## aqueous Sn-O scission with H3PO4 as the etching species (Sn(OH)3-OSn(OH)3 cluster for SnO2), 3 added explicit waters, c(etchant) = 1 mol/L, via initial addition of the new group to the metal
ωB97M-V/SMD//B3LYP-D4 results
remark: this method missed its lab check; rough, as its top isn't a saddle; the metal has fewer neighbors than in many solids, so may react far more easily than its film; the metal may hold too few waters; ωB97M-V's barriers on metals are below measured ones; forms with a further bridge, which can be much lower, were left out
ΔG‡(25 °C, largest rise from reactants or any earlier minimum): 49.1 kJ mol⁻¹
lg(k/s⁻¹) per bond from Eyring theory at 25 °C and c(etchant) = 1 mol/L: 4.2

## cleavage of adsorbed SiHI3 into adsorbed SiHI2 and one I adatom on the Si-terminated (021) face of TiSi2 in the C49 structure (lattice constants ordered a < c < b)
harmonic transition-state theory on rev-vdW-DF2 results
remark: this method missed its lab check on barriers; the saddle is mainly another motion than the bond's breaking
log10 of the forward rate coefficient in s⁻¹ at 200 °C: 11.2
log10 of the forward rate coefficient in s⁻¹ at 300 °C: 11.4
log10 of the forward rate coefficient in s⁻¹ at 400 °C: 11.6
log10 of the reaction probability per incident gas molecule at 300 °C: -0.5

## low-density amorphous InGaZnO4 (5.53 g/cm³), Zn atom (bonded to 4 O; 3.14 Å from the defect) at an O vacancy (charge 0; the missing O was bonded to 1 Ga and 2 Zn; nearest metals Ga at 1.4 Å, Zn at 1.8 Å, Ga at 2.9 Å, Zn at 3.1 Å and Ga at 3.8 Å)
r²SCAN results
remark: not checked against measurements; a learned potential made the glass; with the core hole its sign may differ
initial-state Zn 1s core-level binding energy shift relative to the Zn average in the defect-free film: 0.26 eV
defect-induced initial-state shift in the Zn 1s binding energy of the same atom: 0.53 eV

## the aqueous cleavage of the Si-Si bond of SiH(SiH3)2-SiH3 (a cluster model of silicon) by OH⁻, 3 further explicit waters, etchant at 1 mol/L, associative path
ωB97M-V/SMD//B3LYP-D4 results
remark: this method missed its lab check
Gibbs free energy change from the separated reactants to the product complex at 25 °C: -62.5 kJ mol⁻¹